{"compound": "In6PSb5 (100)", "space_group": "C2", "system": "13.6 Å thick film", "method": "LDA", "electron affinity χ [eV]": 4.23}
{"compound": "MgRhCuSn (110)", "space_group": "F-43m", "system": "8.9 Å thick film", "method": "BEEF-vdW", "density of states within about 0.2 eV of the Fermi energy [states/eV per atom]": 0.432}
{"compound": "Mg2Zn3S4Se", "space_group": "Cm", "system": "V_Mg (q = 0) (next to 3 S and 1 Se), 30-atom cell, μ_i = μ_i(pure element)", "method": "optB88-vdW", "remark": "doubtful: it includes the strain energy of another functional's geometry", "E_form [eV]": 5.50}
{"compound": "NiAuSn4 (001)", "space_group": "P2_1/c", "system": "13.2 Å thick film", "method": "MS0", "remark": "doubtful", "density of states within about 0.2 eV of the Fermi energy [states/eV per atom]": 0.535}
{"compound": "Sc2Rh4Cu2B", "space_group": "I4/mmm", "method": "PBEsol", "density of states within about 0.4 eV of the Fermi energy [states/eV per atom]": 0.377}
{"compound": "Na2TlPO4", "space_group": "I-42m", "system": "N substituting for O, 1 in 16", "method": "r2SCAN", "net magnetic moment of the simulation cell (spin only) [μB]": 1, "largest single-site spin moment (m_max) [μB]": 0.470}
{"compound": "Ca5PdAu4", "system": "slab model of the (110) surface, thickness ~8 Å, Li replacing the outermost Au atoms", "method": "HSE06", "vacuum work function [eV]": 3.20}
{"compound": "Zr8Cu2GaPd", "space_group": "P422", "method": "WC", "density of states within about 0.4 eV of the Fermi energy [states/eV per atom]": 1.256}